Computed values

Formula & Space group & Case & Theory & Result \\
\hline
InOCl & - & sheet, +1.2% biaxial strain in its plane & optB88-vdW & electron affinity 5.6 eV \\
triclinic CuHfF₆ & P-1 & - & WC & density of states within about 0.2 eV of the Fermi level 0.792 states/eV per atom \\